Simulation summary

According to MN12-SX, RbTlP (C2/m, no. 12) has a calculated E_g (direct) of 0.332 eV.
According to DFT (LDA), L12 TiPt3 (Pm-3m) has a formation enthalpy of -0.89 eV/atom.
According to DFT-HSE06, InGa5Al2As8 (C2) has a shortest Ga–neighbor distance in the first coordination shell of 2.436 Å and a maximum first-shell Ga–neighbour separation r_max of 2.488 Å.
At the AM05 level, Mn3CoSn4 (P4/mmm, no. 123) shows a D(E) averaged from about 0.2 eV below to about 0.2 eV above E_F of 0.675 states/eV per atom, a DOS spin polarization near E_F of -21.45 % and a maximum local spin moment of 3.190 μB.
At the DFT-r2SCAN level, MgLi2SiS2Se2 (Pm, no. 6) (ordered Pm structure with 58% unlike-atom pairs) (remark: doubtful: it includes the strain energy of another functional's geometry) shows a formation enthalpy of -1.24 eV/atom.
At the WC level, Pb5SnSe6 (C2/m, no. 12) shows a mean atomic volume of 28.6 A^3/atom.
According to DFT-PBEsol, HfSn3S4Te4 (C2) has a ρ of 5.974 g/cm^3, an average nearest-neighbor distance of 2.669 Å, an a-axis length of 13.06 Å, a b-axis lattice constant of 7.744 Å, a cell parameter along the c axis of 7.562 Å and a lattice parameter β (conventional cell) of 121.5 deg.
According to DFT-HSE06, Ba2LaNbO6 (C2/m) (+3% uniaxial strain along [010]) has a maximum first-shell Nb–neighbour separation r_max of 2.005 Å and an average transverse strain of -0.819 %.
At the PET-MAD-S 1.6 (machine-learned potential) level, PdPt2AgO6 (Cmmm, no. 65) (biaxially strained by +0.8% in the (001) plane) shows a mean atomic volume of 11.7 A^3/atom.
According to DFT-PBEsol, TiIr4Cu (F-43m, no. 216) has a ν_H of 0.376, a longitudinal sound velocity v_l (polycrystalline) of 4.724 km/s, a transverse elastic wave velocity in the polycrystal of 2.103 km/s and a θ_D from elastic constants of 284.4 K.
At the rev-vdW-DF2 level, HfMoSn2Se8 (C2/m, no. 12) (biaxially strained by -0.75% in the (010) plane) shows a calculated E_g of 0.00 eV.
At the DFT-r2SCAN level, CrMoPt6 (P-6m2, no. 187) shows a C33 of 379.5 GPa, a C44 of 59.97 GPa, a maximum local spin moment of 3.357 μB, a ν_H of 0.351, a longitudinal sound velocity v_l (polycrystalline) of 4.537 km/s and a transverse elastic wave velocity in the polycrystal of 2.175 km/s.
At the DFT-PBEsol level, Hg2ZnO3 (Cmc21) (remark: without LO-TO splitting) shows a highest-frequency Γ mode without LO–TO splitting of 510 cm-1.
At the DFT-PBEsol level, CoPtNiGa (P4/nmm, no. 129) shows a D(E) averaged from about 0.2 eV below to about 0.2 eV above E_F of 0.954 states/eV per atom, a DOS spin polarization near E_F of -60.49 % and a maximum local spin moment of 1.199 μB.
According to HISS, Ba4Pt (Pm-3m) has a mean atomic volume of 53.2 A^3/atom.
At the DFT-PBEsol level, fcc iron (Fm-3m, no. 225) (uniaxial strain ∥ [110]: -1.5%) shows a D(E) averaged from about 0.2 eV below to about 0.2 eV above E_F of 1.599 states/eV per atom, an average band velocity magnitude at E_F of 3.792 10⁵ m/s, a DOS spin polarization near E_F of -7.56 %, a maximum local spin moment of 0.361 μB, a strain energy per atom of 3.916 meV/atom and a uniaxial stress (tension positive) of -8.080 GPa. When unstrained Fe (γ (fcc), Fm-3m) is measured, the ordered moment is 0.7 μB (for Fe, approximate, metastable γ-Fe at low temperature).
According to DFT (LDA), ordered Ba0.75Sr0.25O (Cmmm, no. 65) (remark: doubtful) has an electron band mass of 0.50 m_e.
According to DFT-r2SCAN, BaAg2Si (R3m, no. 160) has a ρ of 6.106 g/cm^3, an average nearest-neighbor distance of 2.837 Å, an a-axis length of 4.566 Å, a cell parameter along the c axis of 17.22 Å and a mean distance between the silver site and the 6 closest atoms of 2.734 Å.
At the PBEsol+DMFT level, TiMnCo4 (F-43m, no. 216) (biaxially strained by +3% in the (001) plane) shows a largest persistent d-electron local moment in the paramagnet of 3.610 μB and a max. instantaneous d moment of 3.755 μB.
At the rVV10 level, FeN3O3Br (P6_3mc, no. 186) (P = 2 GPa) (remark: doubtful) shows an electron band mass of 4.61 m_e.
At the DFT-HSE06 level, NbCo (R-3m, no. 166) shows a total magnetic moment per atom of 0.86 μ_B/atom.
At the PET-OMat-S (machine-learned potential) level, MnFeCoNi (R3m) (+4.5% biaxial strain in the (0001) plane) shows a mean atomic volume of 11.6 A^3/atom.
According to WC, titanium carbide (TiC) (P-6m2, no. 187) has a D(E) averaged from about 0.2 eV below to about 0.2 eV above E_F of 0.201 states/eV per atom, an average band velocity magnitude at E_F of 2.433 10⁵ m/s and a total energy with respect to the NaCl-type structure of 698.2 meV/atom.
At the DFT-r2SCAN level, Hf2Cu2AlSiAs2 (P-4m2, no. 115) shows a formation enthalpy of -0.54 eV/atom.